Formula & Symmetry & Case & Functional & Remark & Result \\
\hline
tetragonal LiZn₂AlO₄ & I4̄2m & - & DFT-r2SCAN & - & volume 10.9 Å^3/atom \\
cubic La₃ScS₄ & Pm3̄m & - & r2SCAN-L & - & mean density of states in a window of roughly ±0.4 eV centred on EF 0.654 states/eV per atom; ScS–LaS mixing energy (Fm3̄m endmembers as reference) 113.4 meV atom⁻¹ \\
orthorhombic La₃SbAs₂ & Immm & - & DFT-HSE06 & - & mean density of states in a window of roughly ±0.4 eV centred on EF 0.079 states/eV per atom \\
Ca2AuO2Br & R-3m & - & HSE06+BSE & - & binding energy E_bind of the lowest momentum-direct exciton 0.830 eV; optical gap (lowest bright exciton) 3.364 eV; refractive index at 589 nm including excitonic effects 2.181 \\
monoclinic In₂SeS & Cm & -2% strain applied along the [010] axis & r2SCAN+D3(BJ) & - & volume 25.4 Å^3/atom \\
orthorhombic Ti₃Pt₂PdIn₂Al & Amm2 & - & r2SCAN+rVV10+SOC & doubtful: the average over energy may be far from the value at the Fermi level itself, and can even change the other way & mean density of states in a window of roughly ±0.2 eV centred on EF 0.597 states/eV per atom \\
Ba3Eu3Ca2Mg4 & I4/mmm & - & DFT-PBEsol & not the ground state & bulk elastic modulus 17 GPa \\
monoclinic ZnGaAlS₂O₂ & C2 & - & r2SCAN+D3(BJ) & - & volume 16.2 Å^3/atom \\